Formula; Case; Functional; Calculated bandgap [eV]
tin disulfide (SnS₂); sheet, parallel bilayer, S-on-S stacking; HSEsol; 2.25